r²SCAN predicts that Ta$_2$Rh$_5$Ge in Pbam, no. 55 has an interband ε2 (0.5 eV) of 31, an interband ε2 (0.75 eV) of 32, an interband ε2 (1 eV) of 27, an interband ε2 (1.25 eV) of 25, an interband ε2 (1.5 eV) of 24 and an interband ε2 (2 eV) of 23.
r²SCAN gives YPt$_2$In$_5$ in Immm, no. 71 an interband ε2 (0.5 eV) of 62, an interband ε2 (0.75 eV) of 42, an interband ε2 (1 eV) of 35, an interband ε2 (1.25 eV) of 31, an interband ε2 (1.5 eV) of 34 and an interband ε2 (2 eV) of 30.
r²SCAN gives CuSn in Pnma, no. 62 an interband ε2 (3 eV) of 12 and an interband ε2 (5 eV) of 5.1.
r²SCAN gives NiSnS in Pca2$_1$, no. 29 an interband ε2 (0.5 eV) of 8.6, an interband ε2 (0.75 eV) of 12, an interband ε2 (1 eV) of 18, an interband ε2 (1.25 eV) of 18, an interband ε2 (1.5 eV) of 22 and an interband ε2 (2 eV) of 28.
r²SCAN gives ZrAu$_6$Al in C2/m, no. 12 an interband ε2 (0.5 eV) of 32, an interband ε2 (0.75 eV) of 42, an interband ε2 (1 eV) of 56, an interband ε2 (1.25 eV) of 50, an interband ε2 (1.5 eV) of 36 and an interband ε2 (2 eV) of 22.
r²SCAN predicts that KRuRhAs2 in I-4m2 has an interband ε2 (3 eV) of 10 and an interband ε2 (5 eV) of 4.1.
r²SCAN gives Hf$_5$S$_8$ in R$\bar{3}$m, no. 166 an interband ε2 (3 eV) of 10 and an interband ε2 (5 eV) of 4.7.
r²SCAN gives MnRh$_3$Zn$_3$ in R$\bar{3}$m, no. 166 an interband ε2 (3 eV) of 14 and an interband ε2 (5 eV) of 6.7.
r²SCAN predicts that CuSeF in Pmn2$_1$, no. 31 has an interband ε2 (3 eV) of 6.9 and an interband ε2 (5 eV) of 1.4.
r²SCAN predicts that Ti2AuC in Cmcm has an interband ε2 (3 eV) of 13 and an interband ε2 (5 eV) of 12.
r²SCAN predicts that NiPSe in P2$_1$3, no. 198 has an interband ε2 (3 eV) of 24 and an interband ε2 (5 eV) of 7.3.
r²SCAN predicts that Sr2Pd3Ag in P63/mmc has an interband ε2 (3 eV) of 11 and an interband ε2 (5 eV) of 4.1.